First-principles data

compound & system & functional & remark & result \\
\hline
non-crystalline In–Ga–Zn oxide with [In]:[Ga]:[Zn] = 10:1:1 & O atom (bonded to 3 In and 1 Ga; 2.62 Å from the defect) at an O vacancy holding two H (charge 0; as two H on metals; the missing O was bonded to 3 In and 1 Ga; nearest metals Ga at 1.8 Å, In at 2.3 Å, In at 2.4 Å, In at 2.5 Å and In at 3.6 Å) & r2SCAN & such values missed their lab check; a learned potential made the glass; includes a lasting rearrangement of the glass & ¹⁷O quadrupolar coupling constant C_Q -1.61 MHz; EFG asymmetry parameter η 0.16 \\
amorphous ternary oxide containing indium and gallium in a mole ratio of 1 to 2 & O atom (bonded to 2 In and 2 Ga; 3.01 Å from the defect) at an O vacancy holding one H (charge +1; as H on metal; the missing O was bonded to 3 Ga; nearest metals Ga at 1.9 Å, Ga at 2.3 Å, Ga at 2.7 Å, Ga at 2.9 Å and Ga at 2.9 Å) & r2SCAN & such values missed their lab check; a learned potential made the glass & ¹⁷O quadrupolar coupling constant C_Q 3.98 MHz; EFG asymmetry parameter η 0.47 \\
amorphous ternary oxide containing gallium and zinc in a mole ratio of 2 to 1 & O atom (bonded to 2 Ga and 1 Zn; to 3 Ga without the defect; 1.82 Å from the defect) at an O vacancy (charge +2; the missing O was bonded to 2 Ga and 1 Zn; nearest metals Zn at 1.8 Å, Ga at 2.1 Å, Ga at 2.6 Å, Zn at 3.0 Å and Ga at 3.3 Å) & HSE06 on r²SCAN geometries & such values missed their lab check; a learned potential made the glass & ¹⁷O quadrupolar coupling constant C_Q 5.62 MHz \\
amorphous ternary oxide containing indium and gallium in a mole ratio of 1 to 1 & O atom (bonded to 2 In and 1 Ga at 1.81 to 2.17 Å), defect-free, quenched sample 8 & LAK on r²SCAN geometries & such values missed their lab check; a learned potential made the glass; the sign means little, as η is near 1 & ¹⁷O quadrupolar coupling constant C_Q 2.43 MHz \\
a-Ga$_{2}$O$_{3}$ & O atom (bonded to 3 Ga at 1.89 to 1.94 Å), defect-free, quenched sample 6 & LAK on r²SCAN geometries & such values missed their lab check; a learned potential made the glass & ¹⁷O quadrupolar coupling constant C_Q 5.51 MHz \\
amorphous ternary oxide containing gallium and zinc in a mole ratio of 1 to 1 & O atom (bonded to 1 Ga and 2 Zn; 3.77 Å from the defect) at interstitial H (charge -1; as H on metal; nearest metals Zn at 1.6 Å, Zn at 2.0 Å, Zn at 3.2 Å, Ga at 3.2 Å and Zn at 3.5 Å) & LAK on r²SCAN geometries & such values missed their lab check; a learned potential made the glass; usually not the lowest form at this charge & ¹⁷O quadrupolar coupling constant C_Q 4.08 MHz \\
non-crystalline In–Ga–Zn oxide with [In]:[Ga]:[Zn] = 4:2:3 & O atom (bonded to 2 In, 1 Ga and 1 Zn; 3.39 Å from the defect) at an O vacancy with one H 2.8 Å away (charge -1; as H on metal; the missing O was bonded to 3 In; the metals nearest to the vacant site are In at 1.9 Å, In at 2.0 Å, In at 2.5 Å, In at 3.1 Å and In at 3.2 Å) & HSE06 on r²SCAN geometries & such values missed their lab check; a learned potential made the glass; metals trap two of the electrons, and in HSE06 such forms are almost never as stable as charge +1; the sign means little, as η is near 1 & ¹⁷O quadrupolar coupling constant C_Q 2.25 MHz \\
non-crystalline In–Ga–Zn oxide with [In]:[Ga]:[Zn] = 1:2:1 & O atom (bonded to 3 Ga and 1 Zn; 3.51 Å from the defect) at interstitial H (charge -1; as a hydroxyl; nearest metals Ga at 2.5 Å, Ga at 2.5 Å, Ga at 2.8 Å, In at 2.8 Å and In at 3.0 Å) & LAK on r²SCAN geometries & such values missed their lab check; a learned potential made the glass; it may ionize in a larger cell; metals trap two of the electrons, and in HSE06 such forms are almost never as stable as charge +1; includes a lasting rearrangement of the glass & ¹⁷O quadrupolar coupling constant C_Q -2.11 MHz \\
non-crystalline In–Ga–Zn oxide with [In]:[Ga]:[Zn] = 2:1:3 & O atom (bonded to 2 In and 2 Zn; 3.50 Å from the defect) at an O vacancy holding one H (charge -1; as H on metal; the missing O was bonded to 3 In; nearest metals In at 2.1 Å, In at 2.6 Å, In at 2.6 Å, Ga at 2.6 Å and Ga at 3.1 Å) & HSE06 on r²SCAN geometries & such values missed their lab check; a learned potential made the glass; the structure isn't a minimum in HSE06; it may ionize in a larger cell; metals trap two of the electrons, and in HSE06 such forms are almost never as stable as charge +1 & ¹⁷O quadrupolar coupling constant C_Q 1.80 MHz \\
amorphous In-Ga-Zn oxide (In:Ga:Zn = 5:1:6) & O atom (bonded to 1 In, 1 Ga and 2 Zn; 2.94 Å from the defect) at interstitial H (charge +1; as a hydroxyl; nearest metals Zn at 2.4 Å, Zn at 2.4 Å, In at 2.6 Å, Ga at 2.7 Å and In at 2.9 Å) & LAK on r²SCAN geometries & such values missed their lab check; a learned potential made the glass; the sign means little, as η is near 1 & ¹⁷O quadrupolar coupling constant C_Q 1.65 MHz \\
non-crystalline In–Ga–Zn oxide with [In]:[Ga]:[Zn] = 3:2:1 & O atom (bonded to 3 In and 1 Ga; 2.34 Å from the defect) at interstitial H (charge -1; as H on metal; nearest metals In at 1.8 Å, In at 1.9 Å, In at 2.7 Å, In at 3.0 Å and Zn at 3.2 Å) & LAK on r²SCAN geometries & such values missed their lab check; a learned potential made the glass; usually not the lowest form at this charge & ¹⁷O quadrupolar coupling constant C_Q 2.61 MHz \\
amorphous In-Ga-Zn oxide (In:Ga:Zn = 2:3:1) & O atom (bonded to 1 In, 2 Ga and 1 Zn; 2.47 Å from the defect) at an O vacancy holding two H (charge +2; as one H on metal and a hydroxyl; the missing O was bonded to 1 In and 2 Ga; nearest metals Ga at 1.8 Å, In at 2.2 Å, Ga at 2.5 Å, Ga at 3.4 Å and Ga at 3.8 Å) & HSE06 on r²SCAN geometries & such values missed their lab check; a learned potential made the glass & ¹⁷O quadrupolar coupling constant C_Q 1.37 MHz \\
amorphous In-Ga oxide (In:Ga = 1:5) & O atom (bonded to 1 In and 2 Ga at 1.80 to 2.18 Å) (the 2nd highest in coupling of 3 such), defect-free, quenched sample 4 & r²SCAN with semicore states & such values missed their lab check; a learned potential made the glass; the sign means little, as η is near 1 & ¹⁷O quadrupolar coupling constant C_Q 5.23 MHz \\
amorphous ternary oxide containing gallium and zinc in a mole ratio of 5 to 1 & O atom (bonded to 2 Ga and 2 Zn; 3.27 Å from the defect) at an O vacancy with one H 2.1 Å away (charge -1; as H on metal; the missing O was bonded to 3 Ga; the metals nearest to the vacant site are Ga at 1.5 Å, Ga at 1.7 Å, Ga at 2.5 Å, Ga at 3.5 Å and Zn at 3.5 Å) & r2SCAN & such values missed their lab check; a learned potential made the glass; metals trap two of the electrons & ¹⁷O quadrupolar coupling constant C_Q -4.60 MHz; EFG asymmetry parameter η 0.15 \\
amorphous In-Zn oxide (In:Zn = 1:1) & O atom (bonded to 2 In and 2 Zn; 3.84 Å from the defect) (the higher in coupling of 2 such) at an O vacancy holding two H (charge +2; as one H on metal and a hydroxyl; the missing O was bonded to 3 In; nearest metals In at 1.9 Å, In at 2.3 Å, In at 2.7 Å, Zn at 3.3 Å and Zn at 3.4 Å) & HSE06 on r²SCAN geometries & such values missed their lab check; a learned potential made the glass; includes a lasting rearrangement of the glass & ¹⁷O quadrupolar coupling constant C_Q 3.05 MHz \\
non-crystalline In–Ga–Zn oxide with [In]:[Ga]:[Zn] = 1:1:2 & O atom (bonded to 2 In and 1 Ga; 2.92 Å from the defect) at interstitial H (charge +1; as a hydroxyl; nearest metals Ga at 2.4 Å, Zn at 2.5 Å, Ga at 2.7 Å, Zn at 2.8 Å and In at 2.9 Å) & HSE06 on r²SCAN geometries & such values missed their lab check; a learned potential made the glass & ¹⁷O quadrupolar coupling constant C_Q 5.05 MHz \\